Simulation summary

compound & space group & theory & remark & formation energy [eV/atom] \\
\hline
ordered In₀.₈Al₀.₂As & I4̄m2, #119 & MACE-MPA-0+D3(BJ) (machine-learned potential) & - & -0.2 \\
WGeSi & C2/m, #12 & SCAN & doubtful: it includes the strain energy of another functional's geometry & -0.1 \\
VCr & Pm3̄m, #221 & mBEEF & - & 0.0 \\
PtNiGe & P4/nmm, #129 & DFT-HSE06 & - & -0.5 \\
Pb₂CdSSe₂ & I4mm, #107 & DFT-PBEsol & - & -0.5 \\
Ca₄Ag₃AuP₄ & Imm2, #44 & DFT-PBEsol & - & -0.8 \\
Ta₄TiN₅ & P6̄m2, #187 & DFT (LDA) & - & -1.6 \\
ordered AlAs₀.₅Sb₀.₅ & P4̄m2, #115 & DFT-PBEsol & - & -0.2 \\
YSi₂TaSe₈ & I4̄m2, #119 & DFT-PBEsol & - & -0.6 \\
Mg₄Pt₃AuAlGa & P1, #1 & DFT-r2SCAN & - & -0.8 \\
Mn₂OsSn & F4̄3m, #216 & DFT-r2SCAN & - & 0.0 \\
La4O4BrClI2 & I4mm & MACE-MPA-0 (machine-learned potential) & - & -3.1 \\
SrLiBi & I4₁md, #109 & mBEEF & doubtful: it includes the strain energy of another functional's geometry & -0.8 \\
Ca6SeSTe4 & C2/m & DFT-r2SCAN & - & -2.1 \\
Sc4SiGeS2 & I-4m2 & DFT (LDA) & - & -1.5 \\
MgSn₈ & I4/mmm, #139 & DFT (LDA) & - & 0.1 \\